DFT results

Q: What does r²SCAN+U give for Sr3Ti2TcO9 (C2/c)?
A: The theoretical lowest direct bandgap is 1.26 eV.

Q: What does r2SCAN give for the (051) surface of MnAl2 (Immm)?
A: The work function is 4.2 eV.